Computed values

| crystal | space group | theory | remark | result | experiment |
|---|---|---|---|---|---|
| rhombohedral PtTe(0001)/cubic GaAs(110) junction, coincidence cell 3 | - | r2SCAN+rVV10 | this method failed a lab check: work of separation | work of separation (WoS) 0.300 J/m² | - |
| cubic AsIn | F$\bar{4}$3m, #216 | r2SCAN | - | B$_{0}$ 57 GPa | bulk modulus = 58 GPa (cubic) |
| single-layer MoS$_{2}$ contacted by Co(10$\bar{1}$0) | - | r2SCAN+rVV10 with HSE06 band edges | this method failed a lab check: a barrier's change between two contacts, against spectra | n-type barrier height 0.706 eV; p-type barrier height 1.37 eV | - |
| interface of In$_{x}$Ga$_{1-x}$Sb (x = 0.25) with In$_{x}$Al$_{1-x}$Sb (x = 0.0625), pseudomorphic on In$_{0.125}$Al$_{0.875}$Sb(001) | - | HSE06+SOC | - | CBO (In$_{0.0625}$Al$_{0.9375}$Sb − In$_{0.25}$Ga$_{0.75}$Sb) 0.716 eV; VBO (In$_{0.25}$Ga$_{0.75}$Sb − In$_{0.0625}$Al$_{0.9375}$Sb) 0.436 eV; calculated E$_{g}$(In$_{0.25}$Ga$_{0.75}$Sb) 0.323 eV; calculated E$_{g}$(In$_{0.0625}$Al$_{0.9375}$Sb) 1.47 eV | - |
| 2D heterostructure WTeSe/PtTe$_{2}$ | - | r2SCAN+rVV10 with HSE06 band edges | this method failed a lab check: barrier for holes | VBO (PtTe$_{2}$ − WTeSe) 0.797 eV | - |
| tetragonal PbClF(001) with an orthorhombic PtF$_{4}$(010) overlayer, coincidence cell 2 | - | r2SCAN+rVV10 with HSE06 band edges | - | VBO (PtF$_{4}$ − PbClF) -0.730 eV; CBO (PtF$_{4}$ − PbClF) -1.72 eV | - |
| Cu contact to SiGe(110) | - | r2SCAN | - | areal energy density of the interface 0.898 J/m² | - |
| hexagonal AlTi$_{4}$N$_{3}$(0001)/rhombohedral TlErS$_{2}$(0001) junction | - | r2SCAN+rVV10 | this method failed a lab check: work of separation | work of separation (WoS) 0.909 J/m² | - |
| La$_{5}$Si$_{3}$ | P6$_{3}$/mcm, #193 | r2SCAN | - | maximum on-site magnetic moment 0.21 μB; volume magnetization μ$_{0M}$ 0.12 T; magnitude of the spin polarisation of the Fermi-level density of states 34 %; energy of the lowest non-ferromagnetic order relative to the ferromagnetic state 14 meV per magnetic atom | - |
| cubic Au(100)/monoclinic SrBi$_{2}$O$_{4}$(100) junction | - | r2SCAN+rVV10 | - | shortest nearest-neighbor distance across the interface 2.64 angstrom; interface dipole 1.44 eV | - |
| Fm-3m Ir(111) on R-3m Bi2GeTe4(0001) | - | r2SCAN+rVV10 | - | shortest nearest-neighbor distance across the interface 2.57 angstrom; interface dipole 0.985 eV | - |
| trigonal La$_{2}$O$_{2}$S(0001)/cubic Rb$_{2}$SnCl$_{6}$(111) junction | - | r2SCAN+rVV10 | - | work of separation (WoS) 0.434 J/m²; shortest nearest-neighbor distance across the interface 2.78 angstrom; interface dipole 0.545 eV | - |
| tetragonal SnO$_{2}$(110) with a monoclinic K$_{2}$PaF$_{7}$(20$\bar{1}$) overlayer, coincidence cell 2 | - | r2SCAN+rVV10 with HSE06 band edges | - | VBO (K$_{2}$PaF$_{7}$ − SnO$_{2}$) -3.73 eV; CBO (K$_{2}$PaF$_{7}$ − SnO$_{2}$) -0.663 eV | - |
| R-3 NaBiO3(0001) on P63/mmc WSe2(0001) | - | r2SCAN+rVV10 with HSE06 band edges | - | VBO (NaBiO$_{3}$ − WSe$_{2}$) -2.44 eV; CBO (NaBiO$_{3}$ − WSe$_{2}$) -1.22 eV | - |
| hexagonal Hf$_{2}$S(0001)/orthorhombic Mg$_{2}$PN$_{3}$(100) junction | - | r2SCAN+rVV10 | this method failed a lab check: work of separation | work of separation (WoS) 1.92 J/m² | - |
| cubic CuAu$_{3}$(111)/trigonal CaMg$_{2}$N$_{2}$(0001) junction | - | r2SCAN+rVV10 | - | shortest nearest-neighbor distance across the interface 2.74 angstrom; interface dipole 2.12 eV | - |
| tetragonal ZrO$_{2}$(101) with a rhombohedral Bi$_{2}$Se$_{3}$(0001) overlayer | - | r2SCAN+rVV10 with HSE06 band edges | - | VBO (Bi$_{2}$Se$_{3}$ − ZrO$_{2}$) 2.35 eV; CBO (Bi$_{2}$Se$_{3}$ − ZrO$_{2}$) -3.13 eV | - |
| Y3Ir on amorphous HfO2 | - | r2SCAN | a learned potential made the glass; this method failed a lab check: effective work function on HfO₂ | effective work function (EWF) 3.29 eV | - |
| cubic Nb(110) contact on rhombohedral NaInSe$_{2}$(10$\bar{1}$4) | - | r2SCAN+rVV10 with HSE06 band edges | this method failed a lab check: a barrier's change between two metals on one substrate | n-type barrier height -0.0746 eV; p-type barrier height 1.86 eV | - |
| Ca$_{2}$O$_{8}$Pb$_{3}$ | R$\bar{3}$m, #166 | r2SCAN | - | magnetic moment 0.00 μB/atom | - |
| hexagonal Ho(10$\bar{1}$0)/cubic SrO(100) junction | - | r2SCAN+rVV10 | this method failed a lab check: work of separation | work of separation (WoS) 1.26 J/m² | - |
| I4/mmm VNi3(001) on R-3c AlF3(01-12) | - | r2SCAN+rVV10 | this method failed a lab check: work of separation | work of separation (WoS) 0.812 J/m² | - |
| amorphous SiO$_{2}$/HfO$_{2}$ interface modified by an oxide layer of 75 at.% Ti and 25 at.% Yb on a cation basis | - | r2SCAN | a learned potential made the glass | gate threshold voltage shift -0.087 V; added stack thickness Δt 2.46 angstrom; ΔE per cation vs. crystalline oxide 0.097 eV | - |
| 2D heterostructure GaSe/WTeS | - | r2SCAN+rVV10 with HSE06 band edges | - | CBO (GaSe − WTeS) 1.02 eV | - |
| RuAl(110)/LaScO$_{3}$(001) (orthorhombic perovskite type) | - | r2SCAN+rVV10 with HSE06 band edges | - | n-type barrier height 2.48 eV | - |
| SnZr on top of a-Al$_{2}$O$_{3}$ | - | r2SCAN | a learned potential made the glass | work function of the separated electrode 3.92 eV; rigid work of separation 0.979 J/m² | - |
| Au$_{3}$Li$_{3}$Sn$_{2}$ | R3m, #160 | r2SCAN | - | density 9.84 g/cm3; energy above the convex hull of competing phases 4 meV per atom; cohesive energy 3.14 eV/atom; electronic DOS g(E$_{F}$) 0.23 per eV per atom | - |
| Ag(111) on Y2SiO5(001) (X2 oxyorthosilicate structure) | - | r2SCAN+rVV10 | this method failed a lab check: a work of adhesion's change between two substrates | interfacial cleavage energy 0.730 J/m²; work of adhesion W$_{ad}$ (at most 2γ_metal) 0.728 J/m²; Young contact angle θ$_{Y}$ 114 ° | - |
| interface of β-(Al$_{x}$In$_{1-x}$)$_{2}$O$_{3}$ (x = 0.75) with β-AlIn$_{x}$Ga$_{1-x}$O$_{3}$ (x = 0.5), pseudomorphic on β-AlIn$_{0.5}$Ga$_{0.5}$O$_{3}$(010) | - | a dielectric-dependent hybrid+SOC | - | CBO (β-AlIn$_{0.5}$Ga$_{0.5}$O$_{3}$ − β-Al$_{1.5}$In$_{0.5}$O$_{3}$) -0.728 eV; calculated E$_{g}$(β-Al$_{1.5}$In$_{0.5}$O$_{3}$) 6.02 eV; calculated E$_{g}$(β-AlIn$_{0.5}$Ga$_{0.5}$O$_{3}$) 5.14 eV | - |
| cubic Cu$_{2}$O(111) with a rhombohedral NaScO$_{2}$(0001) overlayer | - | r2SCAN+rVV10 with HSE06 band edges | - | VBO (NaScO$_{2}$ − Cu$_{2}$O) 0.783 eV; CBO (NaScO$_{2}$ − Cu$_{2}$O) 4.62 eV | - |
| AlW | P4/nmm, #129 | r2SCAN | - | ΔH$_{f}$ 0.12 eV/atom | - |
| trigonal CdAs$_{2}$O$_{6}$(10$\bar{1}$0) with a cubic HfO$_{2}$(110) overlayer | - | r2SCAN+rVV10 with HSE06 band edges | - | VBO (HfO$_{2}$ − CdAs$_{2}$O$_{6}$) 0.848 eV; CBO (HfO$_{2}$ − CdAs$_{2}$O$_{6}$) 2.06 eV | - |